DFT results

DFT (r2SCAN) run on V8B (No. 63) finished: formation energy = -0.2 eV atom⁻¹
DFT (r2SCAN) run on Al3NbO6 (No. 12) finished: volume = 10 Å³ per atom
optB86b-vdW run on Zn2ScAlSe5 (No. 160) finished: net spin moment = 0.0 μ_B/atom
DFT (r2SCAN) run on TiCo3B2 (No. 166) finished: volume = 9 Å³ per atom
DFT (r2SCAN) run on Fe5PdSb4 (No. 8) (remark: the magnetic order is undecided) finished: largest atomic magnetic moment = 3.23 μB, magnetisation μ0M = 0.87 T, Fermi-level spin polarization magnitude = 21 %
r²SCAN+rVV10 run on In2SiS5 (P-1) finished: formation energy = -0.7 eV atom⁻¹
DFT (r2SCAN) run on Au3GaO4 (C2) finished: theoretical band gap = 0.3 eV
PBEsol+DMFT at 600 K with a fixed double counting, paramagnetic run on Rh5BeAl4 (No. 123) finished: energy gap from paramagnetic DMFT = 0.0 eV, m*/m_DFT from DMFT = 1.10, γ per formula unit (DMFT) = 4.6 mJ/(mol K²), largest unscreened (instantaneous) local moment along one axis within DMFT = 1.12 μB, largest screened local moment along one axis from paramagnetic DMFT = 0.03 μB
DFT (r2SCAN) run on AgAlO2 (No. 12) finished: mass per unit volume = 4.74 g cm⁻³, energy above the convex hull of competing phases = 160 meV/atom, cohesive energy Ec = 5.06 eV atom⁻¹
DFT (r2SCAN) run on VFe2Ir (No. 216) finished: formation energy = -0.2 eV atom⁻¹
hybrid DFT (HSE06) run on LiScO2 (No. 141) finished: formation energy = -3.1 eV atom⁻¹
r²SCAN+U run on MgV4O10 (P-1) finished: mass per unit volume = 3.54 g cm⁻³, energy above the convex hull of competing phases = 20 meV/atom
r²SCAN+U run on Ni6PtO8 (No. 225) finished: theoretical band gap = 2.8 eV
hybrid DFT (HSE06) run on Sc2TiO5 (C2/m) finished: theoretical direct band gap = 4.64 eV
r²SCAN+U run on MgMn2MoO6 (No. 4) finished: volume = 12 Å³ per atom
DFT (r2SCAN) run on CaIn3Ge4 (No. 143) finished: volume = 25 Å³ per atom